According to r2SCAN+rVV10, a cubic LaSn3(100)/cubic KBr(100) junction (remark: this method failed a lab check: work of separation) has a work of separation (WoS) of 0.555 J m⁻².